1. (101)-oriented alpha-cristobalite SiO2 with 4.9 Q3 Si-OH surface sites per nm², band of the C-C stretch of CH bonded to two C and Hf (mixed with the bend of CH bonded to two C and Hf; C-C stretch of CH3 bonded to C; the higher in wavenumber of 2 such; one mode per cell) at the reacting site after the step O-H* + Hf(MeCp)2Me(OMe) → O-Hf(MeCp)Me(OMe)* + MeCpH, 1.6 nm² cell: r2SCAN+rVV10 (remark: the product may have lower forms) mean length of the bonds involved in the stretch 1.417 Å, k∥ (Cartesian, interatomic, along the bond) 28.3 eV/Å², weight of the assigned motion in the band 41 %